ωB97X-D3(BJ) run on gaseous BMe2Br, name: bromodimethylborane finished: zero-point energy = 2.127 eV
ωB97X-D3(BJ) run on gaseous SnH3(OSiMe3)⁺, doublet, cation of: trihydrido(trimethylsiloxo)tin finished: zero-point energy = 3.648 eV